DFT results

BaMn2N2 in No. 139, transition: Néel; r2SCAN linear response; mean-field Néel temperature by linear response: 2428 K; Curie-Weiss temperature by linear response: -4053 K; magnon bandwidth by linear response: 319 meV; magnon speed by linear response: 80.9 km/s
LiCuMn3Te4 in Pna21, transition: Néel; r2SCAN linear response; mean-field Néel temperature by linear response: 317 K; Curie-Weiss temperature by linear response: -394 K; magnon bandwidth by linear response: 42 meV; magnon speed by linear response: 12.4 km/s
AgNi4O5 in No. 12, transition: Néel; r2SCAN+U linear response; mean-field Néel temperature by linear response: 426 K; magnon speed by linear response: 47.5 km/s
Mn2Cu in No. 139, transition: Néel; r2SCAN linear response; mean-field Néel temperature by linear response: 1951 K; Curie-Weiss temperature by linear response: -2170 K; magnon bandwidth by linear response: 264 meV; magnon speed by linear response: 84.7 km/s
orthorhombic perovskite SrTcO3 in No. 62, transition: Néel; r2SCAN linear response; mean-field Néel temperature by linear response: 1064 K; Curie-Weiss temperature by linear response: -942 K; magnon bandwidth by linear response: 218 meV; magnon speed by linear response: 77.8 km/s
BaOs2O6 in No. 162, transition: Néel; r2SCAN linear response; mean-field Néel temperature by linear response: 1011 K; Curie-Weiss temperature by linear response: -1079 K